MgGeS₃ [No. 148] was studied in DFT-r2SCAN, where its me* equals 0.53 m₀.

LaInCN₂O₂ [No. 156] was studied in vdW-DF3-opt1, where its me* equals 0.74 m₀.

Within WC, SrCaAuP [No. 216] is found to have a me* of 0.14 m₀.

ScTaO₄ [No. 109] was studied in DFT-r2SCAN, where its me* equals 0.95 m₀.